formula  symmetry  case  functional  result
RhAl5  Amm2  -  PBE  density of states within about 0.4 eV of the Fermi level 0.380 states/eV per atom
hexagonal YCo₅  P6/mmm, No. 191  Fe incorporated on the Co sublattice (Fe_Co) (6-fold site), x_Fe = 3.33%  PBEsol  density of states within about 0.4 eV of the Fermi level 1.335 states/eV per atom; spin polarisation near the Fermi level -69.25 %; net spin moment of the cell 43.77 μB; largest spin moment on one atom 2.535 μB
tetragonal LaIrSi₃  I4mm, No. 107  neutral interstitial La (Laᵢ), supercell size: 25 atoms  vdW-DF-cx  density of states within about 0.4 eV of the Fermi level 0.358 states/eV per atom
rhombohedral RuCuAl₄  R3̄m, No. 166  neutral Cu vacancy (V_Cu), supercell size: 24 atoms  LDA  density of states within about 0.4 eV of the Fermi level 0.392 states/eV per atom